Simulation summary

At the HSE06 on r2SCAN+rVV10 geometries level, polar orthorhombic (Pca21) HfO2 with Ti on 6.25% of the cation sites ((111) film at 0% biaxial strain, one quasi-random Hf30Ti2O64 cell, uniform polarization reversal through the tetragonal structure) (remark: the tetragonal structure is distorted) shows a computed band gap (at the transition state) of 4.97 eV.
At the optB86b-vdW level, a 6-layer WS2 slab with the stacking sequence AbA BcB AbA BcB AbA BcB (site letters run upward through the stack, cations lowercase and anions uppercase) (remark: not checked against measurements) shows a computed band gap of 1.09 eV.